Calculated properties

Task: estimate the r²SCAN result for an O atom (bonded to 1 In, 1 Ga and 1 Zn; to 1 In, 2 Ga and 1 Zn without the defect; 2.74 Å from the defect) at an O vacancy (charge +2; the missing O was bonded to 1 Ga and 2 Zn; nearest metals Zn at 2.0 Å, Zn at 2.0 Å, Ga at 2.6 Å, Ga at 2.9 Å and In at 3.7 Å) in InGaZnO4 in the amorphous state (remark: such values missed their lab check; a learned potential made the glass; includes a lasting rearrangement of the glass).
Answer: quadrupole coupling C_Q of ¹⁷O 4.20 MHz and field-gradient asymmetry η 0.34